Simulation summary

Task: estimate the r2SCAN+rVV10 result for the band of the Si-O stretch of OH bonded to Si (the 2nd highest in wavenumber of 3 such; 2 modes per cell) at the reacting site before the step O-H* + O-SiMe2(NMe2)* → (O)2SiMe2* + HNMe2 (earlier: SiMe2(NMe2)2 binds at O-H and loses NMe2 as HNMe2) on amorphous SiO2 with 4.1 OH per nm² (1.5 nm² cell) (remark: not checked against measurements; one small patch, and a learned potential made the glass).
Answer: surface-normal component of the infrared intensity per cell 170 km/mol